First-principles data

Formula; Space group; System; Functional; Result
wurtzite aluminum nitride; P6_3mc; Cr incorporated on the Al sublattice (Cr(Al)), charge +2, spin 1/2, about Cs symmetry, nucleus: Al with 4 N at 1.87 to 1.97 Å, 3.12 Å from the atom with the most spin, mean of 2 alike; DFT-HSE06; "aluminum-27 nuclear quadrupole coupling eQV_zz/h 8.27 MHz; η 0.26; integrated spin magnetization in the atom's Voronoi volume 0.005 electrons; N_s↑ − N_s↓ in the atom's PAW sphere 0.001 electrons; PAW-sphere p spin population of the atom 0.003 electrons"
corundum (alumina); -; Mg incorporated on the Al sublattice neighboring C incorporated on the Al sublattice (Mg(Al)–C(Al)), charge +1, spin 1/2, about C1 symmetry, nucleus: Al with 6 O at 1.82 to 1.99 Å, 1.82 Å from the atom with the most spin; DD-PBE0 on HSE06 geometries; "aluminum-27 nuclear quadrupole coupling eQV_zz/h -3.20 MHz; integrated spin magnetization in the atom's Voronoi volume -0.007 electrons"